We ran r2SCAN+rVV10 on the clean Mo(100) surface after uptake of 5.1 H atoms/nm² (simulation cell with a 0.79 nm² cross-section parallel to the surface) (remark: a rebuilt layer, which a real surface needn't reach; from a provisional projection; r2SCAN+rVV10's magnetism here may be an artefact) and found that its initial-state average ICOHP of the back bonds to Mo left unbroken, for surface Mo that gains 1 added H neighbors is -2.21 eV and its post-modification mean ICOHP of surviving Mo-Mo back bonds at surface Mo bonded to 1 added H is -1.89 eV.